Within HISS+SOC, the Cs2SiH6 (11-20) surface (space group P-3m1) (5.7 Å thick film) is found to have an electron affinity of 1.44 eV.

Within HSE06 hybrid DFT, a (11-20) film of KScSe2 (about 14 Å thick (on the ordered crystal's own axes), with Ag for the outermost K) is found to have a calculated band gap of 2.22 eV.

Within mBEEF, InGa2N2As (space group P3m1) is found to have a calculated gap between filled and empty levels of 0.000 eV.

Phosphorus substituting for lead (P_Pb) (3-fold site) in minium (Pb3O4) (1 out of 12) was studied in HSE06 hybrid DFT, where its substitution energy equals -0.69 eV.

the RaAg2SiSe4 (001) surface (space group I222) (8.4 Å thick film) was studied in HSE06 hybrid DFT, where its calculated band gap equals 2.57 eV.

A neutral tellurium self-interstitial (Te_i) in ScTe (space group P4/nmm) (supercell of 32 atoms) was studied in HISS, where its density of states within about 0.4 eV of the Fermi level equals 0.471 states/eV per atom.

Within HSEsol, the ordered Cd0.2Zn0.8Se0.2Te0.8 (100) surface (space group Imm2) (4.3 Å thick film) is found to have an ionization energy of 6.06 eV.

Within r2SCAN+rVV10, SrSbAsO6 (space group P312) is found to have an electron effective mass of 0.42 electron masses.

Within HISS, NbRu2Al (space group Fm-3m) is found to have a density of states within about 0.4 eV of the Fermi level of 0.011 states/eV per atom.

ordered Ba0.5Sr1.5SH2 (space group Cm) was studied in r2SCAN meta-GGA, where its mean distance from Ba to its 4 nearest neighbours equals 2.697 Å and its mean distance from Sr to its 4 nearest neighbours equals 2.592 Å.

the Mg5Sc4 (101) surface (space group I4/mmm) (8.4 Å thick film) was studied in DFT (PBEsol), where its density of states within about 0.2 eV of the Fermi level equals 1.637 states/eV per atom.

Rh5PtAl6 (space group Cmmm) was studied in SG4, where its density of states within about 0.4 eV of the Fermi level equals 0.327 states/eV per atom.

Within DFT (PBEsol), the Ti2Te3 (100) surface (space group C2/m) (12.0 Å thick film) is found to have a work function of 4.47 eV.

Within PBEsol+DMFT, ruthenium substituting for cobalt (Ru_Co) in Heusler Co2MnGa (space group Fm-3m) (1 out of 16) is found to have a largest lasting moment of a d shell in the paramagnet of 3.261 μB and a largest instantaneous moment of a d shell of 3.478 μB.

Mn3ReAl2 (space group Amm2) was studied in SOGGA, where its density of states within about 0.4 eV of the Fermi level equals 0.683 states/eV per atom and its energy of mixing from Mn2Al and Re2Al in the I4/mmm structure equals 21.77 meV/atom.

ScCuZrSe4 (space group Imma) was studied in r2SCAN meta-GGA, where its lattice constant a equals 7.717 Å, its lattice constant b equals 7.732 Å and its lattice constant c equals 10.93 Å.

Fluorine substituting for chlorine (F_Cl) in a sheet of CdClI (1 out of 12) was studied in HSE06 hybrid DFT, where its substitution energy equals -1.43 eV.

Within HSE06 hybrid DFT, the (11-20) surface of BaSrBiAt (space group R3m) (5.0 Å film) is found to have a mean distance to the nearest neighbour of 3.298 Å, a distance between the film's outermost nuclei of 2.660 Å and a shortest distance between two atoms of 3.226 Å.

Within r2SCAN meta-GGA, Ba4Zn3Ge (space group Pmm2) is found to have a lattice constant a of 4.592 Å, a lattice constant b of 5.225 Å and a lattice constant c of 11.43 Å.

Mg6Ga2N (space group Fm-3m) was studied in DFT (PBEsol), where its formation energy equals -0.28 eV per atom.

Nickel substituting for tantalum (Ni_Ta) (6-fold site) in ε-TaN (space group P-62m) (1 out of 18) was studied in DFT (PBEsol), where its substitution energy equals 4.17 eV.

Within N12-SX, NbW2ReSe8 (space group Imm2) is found to have a calculated widest gap near the Fermi level of 1.186 eV and a calculated gap between filled and empty levels of 1.186 eV.

CsLiCdTe2 (space group I-4m2) was studied in N12-SX, where its calculated band gap equals 2.37 eV.

Within HSE06 hybrid DFT, a neutral Ge vacancy (next to 2 Ge, 3 Sc and 4 Y) in YScGe2 (space group Pmc21) (32-atom cell, from the pure elements) (remark: doubtful: it includes the strain energy of another functional's geometry) is found to have a formation energy of 2.31 eV.

In3GaPAs3 (space group P1) was studied in r2SCAN meta-GGA, where its lattice constant a equals 4.201 Å, its lattice constant b equals 7.283 Å and its lattice constant c equals 7.285 Å.

BaAgCuAs2 (space group P4/nmm) was studied in PBEsol+D3(BJ), where its calculated band gap equals 0.00 eV.

Within TPSSh, AgAu2VSe4 (space group P-42m) is found to have a calculated band gap of 0.96 eV.

Within HSE06 hybrid DFT, Au6Sn2Bi (space group C2/c) (remark: doubtful: it includes the strain energy of another functional's geometry) is found to have a formation energy of 0.00 eV per atom.

Within DFT (PBEsol), the neutral hydrogen interstitial (H_i) in In8N5P3 (space group Pm) (supercell of 32 atoms) is found to have a density of states within about 0.4 eV of the Fermi level of 0.103 states/eV per atom.

Within r2SCAN meta-GGA, tin substituting for tellurium (Sn_Te) in BeTe (space group F-43m) (1 out of 27) is found to have a net spin moment of the cell of 2 μB and a largest spin moment on one atom of 0.335 μB.

Within DFT (PBEsol), Ca2VO4 (space group Pbam) is found to have an elastic Debye temperature of 642.7 K.

Within rev-vdW-DF2, tin substituting for aluminum (Sn_Al) (next to 7 Ag and 5 Al) in Ag5Al7 (space group Cmmm) (doped with 7.14% tin) is found to have a density of states within about 0.4 eV of the Fermi level of 0.325 states/eV per atom.